compound & space group & case & theory & remark & result \\
\hline
gallium nitride (GaN) & P6$_{3}$mc & ordered alloy with Mg on 1 of 8 Ga sites, wurtzite-type, modeled with an uncharged Ga$_{7}$MgN$_{8}$ cell in space group P3m1 & PBEsol & - & mean lattice parameter ⟨a⟩ (host-cell basis) 3.202 Å; average c-axis length normalized to the host unit cell 5.220 Å \\
formation of NH$_{3}$ and Si(NH$_{2}$)(OOH)(NHSiH$_{3}$)$_{2}$ from Si(NH$_{2}$)$_{2}$(NHSiH$_{3}$)$_{2}$ and H$_{2}$O$_{2}$ in aqueous solution & - & non-ionized species at 1 mol·L⁻¹ in pure water, solvent not modeled explicitly & r2SCAN-D4/SMD//B3LYP-D4 & checked against only a few measurements & reaction free energy at 25 °C -38.9 kJ mol⁻¹ \\
H transfer from adsorbed HN(CH$_{3}$)$_{2}$ to the Ni/Si-terminated NiSi(010) surface (unit cell with b < a < c) to give N(CH$_{3}$)$_{2}$* and H* & - & - & harmonic transition-state theory on optB88-vdW//rev-vdW-DF2 & the same calculation in rev-vdW-DF2 missed its lab check on barriers & log10(k$_{f}$/s⁻¹) at 200 °C 8.4; log10(k$_{f}$/s⁻¹) at 300 °C 9.2; log10(k$_{f}$/s⁻¹) at 400 °C 9.7; log10 of the reverse reaction rate per site in s⁻¹ at unit coverages and 300 °C 6.2; log10 of the reactive sticking probability at 300 °C 0.0 \\
reaction Ru(Me-amd)2(CO)2* → Ru(Me-amd)2(CO)* + CO* on Al-terminated RuAl(100) precovered with 14.9 Al per nm² & - & 1.61 nm² cell, Me-amd: N,N'-dimethylacetamidinate & harmonic transition-state theory on r2SCAN+rVV10//rev-vdW-DF2 & the same calculation in rev-vdW-DF2 missed its lab check on clean surfaces' barriers; the saddle has no imaginary mode on a rigid slab; the surface itself rearranges; the layer is metastable; an earlier saddle may be higher; may be too fast, as any rise to the separated fragments isn't counted & log10 of the reactive sticking probability at 300 °C 0.0 \\
gas-phase formation of SiCl$_{2}$I$_{2}$ and H$_{2}$ from SiHCl$_{2}$I and HI by protonolysis & - & - & CCSD(T)//ωB97X-D3(BJ) & - & enthalpy change of the reaction at 298 K -57.0 kJ mol⁻¹ \\
fluorine substituting for oxygen in amorphous InGaZnO$_{4}$ generated with a cooling rate of 270 K/ps & - & O site, d(O–Zn) = 1.87, 1.98 Å and d(O–In) = 2.08, 2.22 Å in the defect-free cell, E$_{F}$ = E$_{CBM}$, chemical potentials from ½F$_{2}$ and ½O$_{2}$ & r²SCAN & a learned potential made the glass; not checked against measurements; one site in one model & defect formation energy E^f[X^q] for q = +1 -1.41 eV \\
cubic silicon (Si) & Fd$\bar{3}$m & cleavage through a sheet of As on Si sites in the (111) plane, As coverage of the plane 7.8 atoms nm⁻² or 1 per primitive 1×1 cell, no net cell charge, cleavage through a 2.36 Å interlayer gap & r²SCAN & not checked against measurements; the guests' form in the crystal is probably only metastable & change in work of separation per As solute atom vs. the undoped crystal, without surface relaxation -2.04 eV; σ$_{max}$ of the rigid traction–separation curve 7.35 GPa; relative change in peak traction with respect to the pure crystal -66.9 % \\
cubic vanadium carbide (VC) & Fm$\bar{3}$m & O trapped at a vacancy of C, relative to the defect-free crystal, O adjacent to 6 V, H$_{2}$O as O source and H$_{2}$ as by-product, pure C as reservoir for the removed C & r2SCAN+rVV10 on rescaled r2SCAN geometries & not checked against measurements; run without spin, though r2SCAN would give the crystal moments & heat of solution without zero-point correction -0.99 eV; ZPE-corrected solution energy (ZPE from r2SCAN) -1.23 eV \\
monoclinic hafnium oxide & P2$_{1}$/c & Ti substituting for Hf neighboring N in an interstitial position, spin state with total moment 1 μB for defect charge -2 and 0 μB for defect charge -3, metastable form of the defect at charge -2 & DD-r2SCAN & one charge is never the lowest (negative U); the same atoms are lower as another defect; such barriers missed their lab check, and real ones can be far lower & classical activation energy for electron capture at charge -2, from the CC diagram 0.65 eV; Marcus electron-capture barrier, q = -2 0.28 eV \\
cubic Al$_{8}$SbAs$_{7}$ & F$\bar{4}$3m & Re substituting for Al, ordered-alloy host, Wyckoff position 16e, coordinated by 3 As and 1 Sb (mean bond length 2.49 Å), elemental reservoirs & HSE06 & a hybrid suits this metal reservoir poorly; not checked against measurements & formation energy with the Fermi level at midgap 3.86 eV; favored charge state for the Fermi level at the gap center 0.00 e; formation energy E$_{f}$ of the defect with charge +2 for a Fermi level at the top of the valence band 3.09 eV; formation energy E$_{f}$ of the defect with charge +1 for a Fermi level at the top of the valence band 3.21 eV; formation energy E$_{f}$ of the defect with charge 0 for a Fermi level at the top of the valence band 3.86 eV \\
reconstruction of the F-bearing fluorinated (10$\bar{1}$0) face of hexagonal wurtzite ZnO, after HF adsorption (0.7 molecules nm⁻²) & - & removal of one surface atom as ZnF2(g), 1.34 nm² slab cell & HSE06//r2SCAN+rVV10 & not checked against measurements; a rebuilt layer, which a real surface needn't reach; an upper bound & minimum removal energy over the sites sampled, any ligands coming from the surface 3.19 eV \\
Zn$_{2}$SiO$_{4}$ in the amorphous state & - & reaction Zn-O + H2 → Zn-H + H-O of one molecule with one Zn-O bond, at a 2.01 Å bond chosen for low product energy, attacked Zn: 5 O, leaving O: 1 Si + 2 Zn at 95° and 140° to the bond & r2SCAN on r2SCAN+rVV10 geometries & barely checked against measurements; a learned potential made the glass; other bonds change too; probably about 0.2 eV too low, to judge by coupled cluster on molecules; the search is unsure in glasses with a metal; reducing the cations instead may be far more favourable & energy of the activated complex relative to the free gas and the bare glass 1.13 eV; ΔE‡ relative to the molecule's lowest minimum beside the bond 1.14 eV \\
cubic zinc telluride & - & O in an interstitial position, at the global minimum of its migration energy profile & PBEsol & not checked against measurements & lowest principal elastic dipole moment at charge 0 (positive sign: defect expands the lattice) 1.9 eV; median of the three elastic dipole tensor eigenvalues for the defect with charge 0 (positive when the crystal tends to expand) 2.2 eV; elastic dipole tensor, max. principal value (q = 0, > 0 for expansion) 7.9 eV \\
surface step CH$_{3}$C(C)NCCHN(ads) → CH$_{3}$C(C)NC(ads) + HCN(ads) on Al/Co-terminated CoAl(110) with a preadsorbed AlCl coverage of 3.3 nm⁻² & - & slab cell with a surface area of 0.91 nm² & harmonic transition-state theory on RPBE//rev-vdW-DF2 & the barrier may be too high, as the path starts above the reactants' lowest state & log10(k$_{f}$/s⁻¹) at 200 °C 1.9; log10(k$_{f}$/s⁻¹) at 300 °C 4.0; log10(k$_{f}$/s⁻¹) at 400 °C 5.5; log10 of the reverse reaction rate per site in s⁻¹ at unit coverages and 300 °C -5.0 \\
cleavage of the Si–O bond by aqueous F⁻ in the Si(OSiH$_{3}$)(OH)$_{2}$-OSiH$_{3}$ cluster model of SiO$_{2}$ & - & 2 additional explicit H₂O, etchant at 1 mol L⁻¹, associative reaction path & ωB97M-V/SMD//B3LYP-D4 & this method missed its lab check & Gibbs energy of activation at 25 °C taken as the largest increase from the reactants or any preceding minimum 50.7 kJ mol⁻¹; base-10 logarithm of the per-bond Eyring rate in s⁻¹ at 25 °C and an etchant concentration of 1 mol L⁻¹ 3.9; log10 k$_{Eyring}$ (second order, per bond, k in L mol⁻¹ s⁻¹, dilute limit, 25 °C) 3.9 \\
wurtzite aluminum nitride & - & Zn substituting for Al neighboring Zn substituting for Al, lowest-energy configuration for each charge state & HSE06 & not checked against measurements & change in defect formation energy at -1.5% volumetric strain under hydrostatic deformation, charge state -1, Fermi level at the VBM 155 meV; change in defect formation energy at +1.5% volumetric strain under hydrostatic deformation, charge state -1, Fermi level at the VBM -155 meV; formation enthalpy change of the defect in charge state -1 with -2% equibiaxial strain in the (001) plane, Fermi energy at the valence-band edge 526 meV; formation enthalpy change of the defect in charge state -1 with +2% equibiaxial strain in the (001) plane, Fermi energy at the valence-band edge -575 meV; change in defect formation energy at -1% strain under uniaxial stress along [100] for charge state -1, most favorable orientation, Fermi level at the VBM 98 meV; change in defect formation energy at +1% strain under uniaxial stress along [100] for charge state -1, most favorable orientation, Fermi level at the VBM -108 meV \\
amorphous indium-zinc oxide (2:1 In:Zn) & - & metal with a share of the trapped electrons at interstitial H (charge -1; with two electrons trapped on metals) & HSE06 on r2SCAN geometries & such values missed their lab check, which had only other elements; a learned potential made the glass; most sites may ionize in a larger cell; some sites aren't minima in HSE06; most sites include a lasting rearrangement of the glass; most sites are probably less stable than at charge +1 & mean magnitude of the ¹¹⁵In quadrupolar coupling constant C_Q over the 7 sites coordinated by 5 O 176 MHz \\
α-quartz germanium dioxide & - & Ar in an interstitial position & HSE06 & the carriers may be the host's own; a lower state may be missing; the guest may have taken a host atom's site; the host's gap may be too narrow; this method missed its lab check & (2+/0) charge transition level above the VBM 1.25 eV; (2+/0) charge transition level below the CBM 4.33 eV \\
HfZrO4 & Pc & W on Hf's site next to a vacancy of O, polar orthorhombic phase, Hf and Zr in alternate (001) planes, charge 0, spin 1, on the O site with 2 Hf and 2 Zr at a mean 2.19 Å, about C1 symmetry & PBEsol on HSE06 geometries & - & N↑ − N↓ summed over all Hf atoms 0.04 electrons; N↑ − N↓ summed over all O atoms 0.44 electrons; N↑ − N↓ summed over all W atoms 1.41 electrons; N↑ − N↓ summed over all Zr atoms 0.10 electrons \\
reaction Rh(CH2CHCHCH2)(Cp)* → Rh(CH2CHCCH2)(Cp)* + H* on Rh(111) precovered with 12.7 H per nm² & - & slab cell with a surface area of 1.57 nm² & optB88-vdW//rev-vdW-DF2 & the same calculation in rev-vdW-DF2 missed its lab check on clean surfaces' barriers; the barrier may be too high, as the path starts above the reactants' lowest state & transition-state level on the energy profile, with the gas-phase reactant as zero -0.26 eV \\
gallium at the [1$\bar{1}$0] tilt Σ3 (111) symmetric coincidence-site-lattice grain boundary in BCC Mo & - & solute coverage of one atom per 0.69 nm² & RPBE & only its sign in r2SCAN was checked against measurements & Rice-Wang change in work of separation per solute atom, solute left in its as-cleaved position (negative if embrittling) -0.13 eV \\
decomposition of SiH$_{2}$I$_{2}$* to SiH$_{2}$I* + I* over silicon-terminated Mo$_{3}$Si(110) with preadsorbed oxygen (17.0 atoms/nm²) & - & slab cell with a surface area of 1.35 nm² & rev-vdW-DF2 & this method missed its lab check on clean surfaces' barriers; the layer has a lower arrangement that the search missed; the surface itself rearranges; counts from the reactant's rearranged layer; the top may be too high, as its layer is in a higher form than the reactant's; the search may have missed a lower arrangement of the layer; may include a further rebuilding of the surface; any barrier to entering the layer is left out; only an estimate, as no saddle converged & transition-state level on the energy profile, with the gas-phase reactant as zero 0.09 eV \\
α-alumina & R$\bar{3}$c & Cl substituting for O neighboring Mg substituting for Al, +1 charge state, S = 1/2, symmetry close to C1 & DD-PBE0 on HSE06 geometries & this charge is never the stable one & N↑ − N↓ summed over all Al atoms -0.02 electrons; N↑ − N↓ summed over all Cl atoms 0.01 electrons; N↑ − N↓ summed over all Mg atoms 0.00 electrons; N↑ − N↓ summed over all O atoms 1.02 electrons \\
Au substituting for Ru in amorphous Ru$_{70}$Ta$_{30}$ & - & averaged over the different sites & PBEsol on r2SCAN geometries & not checked against measurements; a learned potential made the glass; only 2 sites gave a value; sites were chosen for an easy hop of the host's atom & impurity–vacancy binding energy with a neighboring V_Ru (positive values mean attraction) 0.30 eV; energy barrier for hopping into an adjacent Ru vacancy 0.17 eV \\